First-principles data

| formula | space group | system | functional | remark | result |
|---|---|---|---|---|---|
| Rh3PtAl4 | Pmmm | - | MS-PBEl | - | density of states within about 0.4 eV of the Fermi level 0.291 states/eV per atom |
| LaPt<sub>2</sub>Zn<sub>2</sub> | P4/mmm, no. 123 | - | DFT (r2SCAN) | - | density of states within about 0.4 eV of the Fermi level 0.451 states/eV per atom |
| ordered Sn<sub>0.5</sub>Ge<sub>0.4375</sub>Si<sub>0.0625</sub> | P3m1, no. 156 | Sn<sub>i</sub><sup>0</sup> defect, 48-atom simulation cell | DFT (LDA) | - | density of states within about 0.4 eV of the Fermi level 0.180 states/eV per atom |
| Pd<sub>9</sub>Au<sub>2</sub>Zn | P4/mmm, no. 123 | - | hybrid DFT (HSE06) | - | density of states within about 0.4 eV of the Fermi level 0.723 states/eV per atom |
| Nb4Ag3 | P6/mmm | - | DFT (LDA) | - | density of states within about 0.4 eV of the Fermi level 0.998 states/eV per atom |
| Ba3BiO | Pm-3m | In substituting for Bi, 1 in 8 | DFT (r2SCAN) | doubtful | density of states within about 0.4 eV of the Fermi level 0.529 states/eV per atom |
| TaSe<sub>3</sub> | P2<sub>1</sub>/m, no. 11 | Au<sub>Ta</sub> defect (site 1 of 2), 1-in-12 replacement | optB88-vdW | - | density of states within about 0.4 eV of the Fermi level 0.276 states/eV per atom |
| BaNi2Ge | P63/mmc | - | r2SCAN+SOC | - | density of states within about 0.4 eV of the Fermi level 0.666 states/eV per atom |
| ordered NbW<sub>0.5</sub>Mo<sub>0.5</sub> | F-43m, no. 216 | - | WC | - | density of states within about 0.4 eV of the Fermi level 0.664 states/eV per atom |
| La2PtNi3As4 | C222 | - | DFT (r2SCAN) | - | density of states within about 0.4 eV of the Fermi level 0.479 states/eV per atom |
| Ca<sub>4</sub>Pd<sub>3</sub>PtIn<sub>2</sub> | P1, no. 1 | - | DFT (r2SCAN) | - | density of states within about 0.4 eV of the Fermi level 0.381 states/eV per atom; shear modulus (Hill average) 27.69 GPa; Young's modulus (Hill average) 73.01 GPa; energy of mixing from Ca2Pt2In and Ca2Pd2In in the C2/c structure -2.194 meV/atom; Poisson's ratio (Hill average) 0.319; longitudinal speed of sound in a polycrystal 3.977 km/s |
| Ta<sub>6</sub>VRu | I4/mmm, no. 139 | Sn<sub>V</sub> defect, 1-in-4 replacement | HISS | - | density of states within about 0.4 eV of the Fermi level 0.656 states/eV per atom |
| CuCoNiS4 | Imma | neutral Cu-on-Ni antisite, 28-atom cell | DFT (r2SCAN) | - | density of states within about 0.4 eV of the Fermi level 0.422 states/eV per atom |
| Pt<sub>5</sub>GaAs | P4/mmm, no. 123 | - | r2SCAN+SOC | - | density of states within about 0.4 eV of the Fermi level 0.232 states/eV per atom |
| fcc Ir | - | - | optB88-vdW | - | density of states within about 0.4 eV of the Fermi level 0.946 states/eV per atom |
| Mg12RhIn3 | P4/mmm | - | DFT (PBEsol) | - | density of states within about 0.4 eV of the Fermi level 0.434 states/eV per atom |
| Ta<sub>3</sub>Mo | Immm, no. 71 | V<sub>Ta</sub><sup>0</sup> defect (site 2 of 2), 36-atom simulation cell | DFT (r2SCAN) | - | density of states within about 0.4 eV of the Fermi level 0.920 states/eV per atom |
| ordered Hf<sub>1.5</sub>Zr<sub>0.5</sub>N | C2/m, no. 12 | - | rev-vdW-DF2 | - | density of states within about 0.4 eV of the Fermi level 0.692 states/eV per atom |
| CuAl<sub>2</sub>O<sub>4</sub> spinel | - | Ag<sub>Cu</sub> defect, 1-in-4 replacement | v2-sregTM | - | density of states within about 0.4 eV of the Fermi level 0.424 states/eV per atom; spin polarisation near the Fermi level -75.49 %; net spin moment of the cell 3.999 μB; largest spin moment on one atom 0.730 μB |
| TiSnPt<sub>2</sub>Se<sub>8</sub> | C2/m, no. 12 | - | r2SCAN+rVV10 | - | density of states within about 0.4 eV of the Fermi level 0.224 states/eV per atom |
| Sc<sub>8</sub>CdGa<sub>23</sub> | P4/mmm, no. 123 | - | HSEsol | - | density of states within about 0.4 eV of the Fermi level 0.285 states/eV per atom |
| IrB | P6<sub>3</sub>/mmc, no. 194 | H<sub>i</sub><sup>0</sup> defect, 32-atom simulation cell | DFT (LDA) | - | density of states within about 0.4 eV of the Fermi level 0.191 states/eV per atom |
| Ag<sub>12</sub>GaSn<sub>3</sub> | P4/mmm, no. 123 | V<sub>Ag</sub><sup>0</sup> defect (site 1 of 5), 32-atom simulation cell | DFT (PBEsol) | - | density of states within about 0.4 eV of the Fermi level 0.310 states/eV per atom |
| LaYRu<sub>2</sub>Si<sub>2</sub> | P4mm, no. 99 | Ti<sub>Y</sub> defect, 1-in-4 replacement | HSEsol | - | density of states within about 0.4 eV of the Fermi level 0.436 states/eV per atom |